Within DFT (PBEsol), Ba2TiSi2O8 in P4bm is found to have an incompressibility of 87 GPa. When Ba2TiSi2O8 (P4bm) is measured, the bulk modulus is 56.9 GPa (fresnoite, 298 K, adiabatic, constant electric field).